Crystal; Space group; System; Theory; Volume [Å³ per atom]
TaW3Ag; Cm; +1% uniaxial strain along [001]; EAM (force field); 17.0